Crystal, Symmetry, System, Method, Remark, Result, experiment
Cu2GeTe3, Imm2, -0.75% uniaxial strain along [001], r2SCAN, -, mean atomic volume 26.8 A^3/atom, -
Sc-Zr-Ru compound ScZrRu2, P4/mmm, -, r2SCAN, -, a 3.231 Å; unit-cell parameter c 6.442 Å; volumetric mass density 8.354 g/cm³; mean nearest-neighbour (NN) spacing 2.789 Å, -
Sr2LaFeRu2O9, P-3m1, -, PBEsol, -, bulk elastic modulus 184 GPa, -
MgInAlO4, R3m, +2% uniaxial strain along [0001], r2SCAN, -, calculated band-gap energy 3.22 eV, -
Mg-Zn-Cd-Hg compound Mg4ZnCd3Hg4, P-43m, lattice fixed to that of Mg4ZnCd3In4, PBEsol, without LO-TO splitting, highest optical phonon frequency at Γ 202 cm⁻¹, -
Hg5S2Te3, I-4m2, -, PBEsol, -, formation energy -0.14 eV/atom, -
MnRh, Pm-3m, -, r2SCAN, -, average DOS within approximately ±0.2 eV of the Fermi level 0.817 states/eV per atom; ⟨vF⟩ 4.076 10⁵ m/s; degree of spin polarisation around EF 68.15 %; largest local magnetic moment (spin contribution) 3.763 μB, "MnRh (tetragonal CuAu (L1_0) type, P4/mmm): ordered moment = 2.3 μB (for Mn, 77 K, neutron diffraction)"
In-Ga compound InGa2, Fd-3m, lattice fixed to that of MgGa2, HSE06, -, average DOS within approximately ±0.2 eV of the Fermi level 0.331 states/eV per atom, -
ordered W0.5Mo0.5Ge2, Cmmm, -, r2SCAN, -, mean atomic volume 15.0 A^3/atom, -
Li-Co compound Li4Co, I4/m, -, PBEsol, -, elastic constant C44 12.82 GPa; largest local magnetic moment (spin contribution) 1.422 μB, -
In2CF2, P-3m1, -, PBEsol, -, mean atomic volume 13.1 A^3/atom, -
La-Ag-Ni-Zn compound LaAgNiZn, R3m, -, PBEsol, -, θD from elastic constants 231.0 K, -
Zr3TiP2S4, Pm, -, rev-vdW-DF2, -, average DOS within approximately ±0.2 eV of the Fermi level 0.445 states/eV per atom, -
SnSi5 (tin silicide), I-4m2, -, r2SCAN, -, CBM effective mass 0.28 m_0, -
Y2PtIn, P4/mmm, -, HSE06, doubtful: it includes the strain energy of another functional's geometry, formation energy -0.98 eV/atom, -
BeZnPbTe3 (beryllium zinc lead telluride), Cc, lattice fixed to that of BeZnCdTe3, PBEsol, without LO-TO splitting, highest optical phonon frequency at Γ 498 cm⁻¹, -